Simulation summary

| crystal | symmetry | system | functional | magnetic moment [μB per atom] |
|---|---|---|---|---|
| EuCuSF | P4/nmm | uniaxial [001] strain of +2% | DFT (PBEsol) | 1.75 |